DFT results

compound, space group, case, theory, remark, result
alpha-Al2O3, R-3c, "C on Al's site next to C on Al's site, charge -2, Ci symmetry, local vibrational mode: the 3rd highest of 5, shared by the defect's C and C", r²SCAN, "its lab check passed, but had no case like this", harmonic vibrational wavenumber 1352 cm⁻¹; harmonic frequency with both ¹²C atoms of the defect replaced by ¹³C 1318 cm⁻¹
reaction Ru(C6H6)(chd)* → Ru(cyclo[CH2CHCHCHCHCH])(C6H6)* + H* on Al-terminated RuAl(100) precovered with 6.2 CH3 per nm², -, "1.61 nm² cell, chd: 1,3-cyclohexadiene", harmonic transition-state theory on RPBE//rev-vdW-DF2, "may be too fast, as any rise to the separated fragments isn't counted; the reactant is unbound in this method, so this means little", log10(kf/s⁻¹) at 200 °C 3.5; log10(kf/s⁻¹) at 300 °C 5.2; log10(kf/s⁻¹) at 400 °C 6.3
the reaction CH2CCH(CH2)O* + O* → CH2CH(O)CCH* + OH* on Rh(100), -, -, optB88-vdW//rev-vdW-DF2, not checked against measurements, ΔE_rxn (species adsorbed separately) -0.39 eV
"hydroxylated anatase TiO2(001), with 4.7 terminal OH per nm²", -, "intact adsorbed Si(nPr)(OMe)3, coverage 0.78 per nm²", r²SCAN on r²SCAN+rVV10 geometries, the real surface's full reconstruction is left out, ΔVL on adsorption with respect to the adsorbate-free substrate -0.84 eV
α-quartz SiO2, -, "Si vacancy adjacent to Si-site Sn, net spin 1 μB at charge -1 and 0 μB at charge -2, in a metastable form at charge -2", HISS, "the same atoms are lower as another defect; it has rearranged away from the named sites; one vibration describes it poorly; the carrier changes its orbital on the way; from an extrapolated curve; such barriers missed their lab check, and real ones can be far lower", "hole capture barrier Eb (classical, CCD, initial charge state q = -2) 1.31 eV"
amorphous Ga2O3, -, "Ga atom (bonded to 4 O; 3.37 Å from the defect) at an O vacancy with one H 2.3 Å away (charge -1; as H on metal; the missing O was bonded to 3 Ga; the metals nearest to the vacant site are Ga at 1.0 Å, Ga at 1.7 Å, Ga at 3.0 Å, Ga at 3.5 Å and Ga at 3.6 Å)", LAK on r²SCAN geometries, "such values missed their lab check; a learned potential made the glass; metals trap two of the electrons; includes a lasting rearrangement of the glass; the sign means little, as η is near 1", gallium-71 quadrupolar coupling C_Q -17.8 MHz
gas-phase ligand exchange Ni(CH2CHCH2)Cp + SiF4 → NiCpF + SiF3CH2CHCH2, -, -, PW6B95-D3(BJ)//ωB97X-D3(BJ), not checked against measurements; spin-contaminated, "TS enthalpy at 298 K relative to separated reactants (singlet pathway, step 2 of 2) 110.5 kJ/mol"
bimolecular gas-phase exchange Ti(CH3)Cl3 + SiH(CH3)3 → TiHCl3 + Si(CH3)4, -, -, ωB97M-V//ωB97X-D3(BJ), not checked against measurements, ΔrH(298 K) 10.7 kJ/mol; ΔGr at 1 bar and 100 °C 15.9 kJ/mol; ΔGr at 1 bar and 200 °C 17.3 kJ/mol; ΔGr at 1 bar and 300 °C 18.7 kJ/mol; ΔGr at 1 bar and 400 °C 20.1 kJ/mol